Formula, Case, Method, Remark, Result
O interstitial in amorphous Ga-Zn-O (Ga:Zn = 1:1), "site where it relaxes to a peroxide ion in the 0 charge state, one O coordinated to Zn at 1.96 and 1.98 Å, the other to Ga at 1.91 Å and Zn at 2.17 Å, Fermi level at the CBM, relative to ½O2", HISS, "a learned potential made the glass; not checked against measurements, and a related check on crystals missed; one site in one model", energy of formation for charge state 0 0.90 eV; energy of formation for charge state -2 -2.45 eV
SiH3SiH(ads) on CoSi2(111) with Si termination, -, r2SCAN+rVV10//rev-vdW-DF2, the same calculation in rev-vdW-DF2 missed its lab check, ΔE_form (ref. SiH4(g) and H2(g)) -1.07 eV
Al(CH3CH(CH2)CH3)3Cl adsorbed on the Al-terminated γ-TiAl(110) surface, -, rev-vdW-DF2, this method missed its lab check, "ΔE_f [Al(s), CH4(g), HCl(g), H2(g) reference] 5.15 eV"
SiH3 adsorbed at the (011) face of PtSi with Si termination (axis convention b < a < c), -, rev-vdW-DF2, this method missed its lab check, ΔE_form (ref. SiH4(g) and H2(g)) -0.90 eV
O interstitial in amorphous In-Ga-O (In:Ga = 1:5), "at a site where it rests at charge 0 as a peroxide ion, with O bonded to Ga at 1.88 Å, In at 2.13 Å, and O bonded to Ga at 1.96 Å, Ga at 1.98 Å, Fermi level at the conduction band minimum, against ½O2", r2SCAN, "a learned potential made the glass; not checked against measurements, and a related check on crystals missed; a single hole may be bound too weakly; one site in one model", energy of formation for charge state -1 -0.31 eV
CCHCHCHCCHCHC(ads) on N-precovered Rh(111) with an N areal density of 4.0 × 10^14 cm⁻², slab area 1.01 × 10⁻¹⁴ cm² per cell, optB88-vdW//rev-vdW-DF2, "the same calculation in rev-vdW-DF2 missed its lab check on clean surfaces; the layer rearranges into a higher form than its reference, and a lower one may exist", ΔE_form (ref. CH4(g) and H2(g)) 8.63 eV; coverage-induced change in adsorption energy from the clean surface (positive if weaker) 0.97 eV
C interstitial at SiO2/4H-SiC interfaces on the two polar faces, "2.2 Å into the amorphous SiO2 from interface 2, the C face, (000-1), of 4H-SiC against SiO2, bonded to 2 O + 1 Si at charge +2, bonded to 1 O + 2 Si at charge -2, Fermi level at the VBM of 4H-SiC, against graphite", HISS, one site in one model; includes a wider rearrangement of the stack; not checked against measurements, formation energy for a defect charge of +1 3.77 eV; formation energy for a defect charge of 0 4.68 eV
(CH3)3CNH adsorbed on Si-terminated tetragonal MoSi2(112), -, optB88-vdW//rev-vdW-DF2, the same calculation in rev-vdW-DF2 missed its lab check, "formation energy taking CH4(g), NH3(g) and H2(g) as reference states 1.28 eV"
single Cl-for-O substitution in amorphous-phase In2O3, "mean over 4 sites with 4 In around the defect's anion, Fermi level at the conduction band minimum, against ½Cl2 and ½O2", HSE06, a learned potential made the glass; not checked against measurements; some sites trap no further electrons, energy of formation for charge state +1 1.41 eV
Ru(cyclo[CH2CHCHCHCHCH])(CO)3 adsorbed on Al-terminated RuAl(100), -, r2SCAN+rVV10//rev-vdW-DF2, "the same calculation in rev-vdW-DF2 missed its lab check; some starts fell apart, so it may be short-lived", "ΔE_f [Ru(s), CH4(g), H2O(g), H2(g) reference] 12.27 eV"
F interstitial in amorphous In-Zn-O (In:Zn = 1:1), "site where it relaxes to a fluoride ion in charge state -1, F coordinated to two In atoms at 2.14 and 2.29 Å, E_F at the CBM, relative to ½F2", HSE06 (relaxed in HSE06), a learned potential made the glass; not checked against measurements; one site in one model, energy of formation for charge state -1 -3.07 eV
Ni(Me-amd) adsorbed on Al/Ni-terminated NiAl(110), "Me-amd: N,N'-dimethylacetamidinate", RPBE//rev-vdW-DF2, the same calculation in rev-vdW-DF2 missed its lab check, "ΔE_f [Ni(s), CH4(g), NH3(g), H2(g) reference] 5.55 eV"